Computed values

body-centered cubic Ta(100)/wurtz-stannite Cu$_{2}$MgSiSe$_{4}$(010) interface
functional: r2SCAN+rVV10
smallest cross-interface atomic separation: 2.57 Å
dipole potential step across the interface: -0.39 eV

Ge(111)–Al interface
functional: r2SCAN with HSE06 band edges
φ$_{Bn}$: 0.55 eV
φ$_{Bp}$: 0.10 eV
measured: Al on Ge: Schottky barrier for electrons = 0.48 eV (300 K, n-type; average where reported values spread), Schottky barrier for holes = 0.18 eV (interface Fermi level above valence-band maximum)

P63/mmc V2GaC(0001) on R-3 Ba2BiSbO6(10-11)
functional: r2SCAN+rVV10
remark: this method failed a lab check: work of separation
ideal work of separation: 3.27 J/m2

film of cubic Rb$_{2}$Te(111) on rhombohedral Ga$_{2}$O$_{3}$(0001)
functional: r2SCAN+rVV10 with HSE06 band edges
valence-band offset (Rb$_{2}$Te minus Ga$_{2}$O$_{3}$): 3.61 eV
conduction-band offset (Rb$_{2}$Te minus Ga$_{2}$O$_{3}$): 1.50 eV